tetragonal Ba₄CuGa₄ intermetallic in P4₂/nmc, tetragonal was studied in r²SCAN, where its resistivity times mean free path along worst axis equals 110 ×10⁻¹⁶ Ω m² and its spin polarisation of current equals 44 %.
Within r²SCAN, monoclinic Ba₈SrPt₄ intermetallic in C2/m, monoclinic is found to have a resistivity times mean free path along worst axis of 79.0 ×10⁻¹⁶ Ω m².
FeNi6Rh in P-6m2 was studied in r²SCAN, where its resistivity times mean free path along worst axis equals 9.66 ×10⁻¹⁶ Ω m² and its spin polarisation of current equals 64 %.
monoclinic ScNb intermetallic in P2₁/m, monoclinic was studied in r²SCAN, where its resistivity times mean free path along worst axis equals 30.6 ×10⁻¹⁶ Ω m².
tetragonal CaAu₂Ga₂ intermetallic in I4/mmm, tetragonal was studied in r²SCAN, where its resistivity times mean free path along worst axis equals 14.5 ×10⁻¹⁶ Ω m².
orthorhombic niobium platinum boride NbPtB in Cmcm, orthorhombic was studied in r²SCAN, where its resistivity times mean free path along worst axis equals 24.8 ×10⁻¹⁶ Ω m².
MgTi4Zn5 in P4/mmm was studied in r²SCAN, where its resistivity times mean free path along worst axis equals 45.9 ×10⁻¹⁶ Ω m².
monoclinic lanthanum copper silicide La₃Cu₂Si₄ in C2/m, monoclinic was studied in r²SCAN, where its resistivity times mean free path along worst axis equals 43.5 ×10⁻¹⁶ Ω m².
tetragonal Ir₂PdZn₉ intermetallic in P4/mmm, tetragonal was studied in r²SCAN, where its resistivity times mean free path along worst axis equals 15.6 ×10⁻¹⁶ Ω m².
monoclinic nickel platinum germanide Ni₈Pt₂Ge in C2/m, monoclinic was studied in r²SCAN, where its resistivity times mean free path along worst axis equals 12.1 ×10⁻¹⁶ Ω m² and its spin polarisation of current equals 60 %.
monoclinic ordered Zr₀.₅Ti₀.₅CrFe in Cm, monoclinic was studied in r²SCAN, where its resistivity times mean free path along worst axis equals 410 ×10⁻¹⁶ Ω m².
TaGe in Immm was studied in r²SCAN, where its resistivity times mean free path along worst axis equals 41.4 ×10⁻¹⁶ Ω m².
Within r²SCAN, tetragonal Ca₂Cu₃AuSn₄ intermetallic in P-4m2, tetragonal is found to have a resistivity times mean free path along worst axis of 17.6 ×10⁻¹⁶ Ω m².
Within r²SCAN, tetragonal HfTiRh intermetallic in P4/nmm, tetragonal is found to have a resistivity times mean free path along worst axis of 21.6 ×10⁻¹⁶ Ω m².
Within r²SCAN, trigonal PdAuBi₂ intermetallic in P-3m1, trigonal is found to have a resistivity times mean free path along worst axis of 17.0 ×10⁻¹⁶ Ω m².
Within r²SCAN, monoclinic Pd₃Cu₂Au₈ intermetallic in P2/m, monoclinic is found to have a resistivity times mean free path along worst axis of 15.8 ×10⁻¹⁶ Ω m².
Within r²SCAN, hexagonal SrCo₂In₉ intermetallic in P6/mmm, hexagonal is found to have a resistivity times mean free path along worst axis of 41.6 ×10⁻¹⁶ Ω m².
Within r²SCAN+rVV10, rhombohedral lanthanum carbide La₂C in R-3m, rhombohedral is found to have a resistivity times mean free path along worst axis of 33.7 ×10⁻¹⁶ Ω m².
NdOsSi3 in I4mm was studied in r²SCAN, where its resistivity times mean free path along worst axis equals 21.8 ×10⁻¹⁶ Ω m².
Within r²SCAN, monoclinic barium tantalum oxide Ba₃TaO₆ in C2/m, monoclinic is found to have a resistivity times mean free path along worst axis of 110 ×10⁻¹⁶ Ω m² and a spin polarisation of current of -100 %.
Within r²SCAN+rVV10, orthorhombic mercury thallium bromide Hg₂TlBr in Cmcm, orthorhombic is found to have a resistivity times mean free path along worst axis of 271 ×10⁻¹⁶ Ω m².
monoclinic Pd₈GeSb₂ in C2/m, monoclinic was studied in r²SCAN, where its resistivity times mean free path along worst axis equals 22.0 ×10⁻¹⁶ Ω m².
Within r²SCAN, tetragonal ordered Zr₂.₅Ti₀.₅Pd₂ in P4/mmm, tetragonal is found to have a resistivity times mean free path along worst axis of 31.7 ×10⁻¹⁶ Ω m² and a spin polarisation of current of -1 %.
Ba6InI5 in C2/m was studied in r²SCAN+rVV10, where its resistivity times mean free path along worst axis equals 45.1 ×10⁻¹⁶ Ω m².
YFeGa in C2/m was studied in r²SCAN, where its resistivity times mean free path along worst axis equals 26.5 ×10⁻¹⁶ Ω m² and its spin polarisation of current equals 35 %.
hexagonal Ba₃In₂Al₃ intermetallic in P6₃/mmc, hexagonal was studied in r²SCAN, where its resistivity times mean free path along worst axis equals 42.9 ×10⁻¹⁶ Ω m².
SbTeSe3 in P21/m was studied in r²SCAN+rVV10, where its resistivity times mean free path along worst axis equals 113 ×10⁻¹⁶ Ω m².
NiRh3Ge in Cmcm was studied in r²SCAN, where its resistivity times mean free path along worst axis equals 39.8 ×10⁻¹⁶ Ω m².
Ca5Cu2Zn in I4/mcm was studied in r²SCAN, where its resistivity times mean free path along worst axis equals 25.6 ×10⁻¹⁶ Ω m².
orthorhombic hafnium zirconium nitride HfZr₂N in Immm, orthorhombic was studied in r²SCAN, where its resistivity times mean free path along worst axis equals 29.2 ×10⁻¹⁶ Ω m².
Within r²SCAN+rVV10, orthorhombic barium calcium gold telluride BaCaAuTe₃ in Cmcm, orthorhombic is found to have a resistivity times mean free path along worst axis of 66.6 ×10⁻¹⁶ Ω m².
Within r²SCAN, tetragonal palladium gold phosphide Pd₅AuP in P4/mmm, tetragonal is found to have a resistivity times mean free path along worst axis of 14.8 ×10⁻¹⁶ Ω m².